[r²SCANh] InAlGa₂As₂Sb₂ [No. 8] (remark: doubtful: it includes the strain energy of another functional's geometry): formation energy referenced to the Cm phases of InAl₃As₂Sb₂ and InGa₃As₂Sb₂ = -8.880 meV atom⁻¹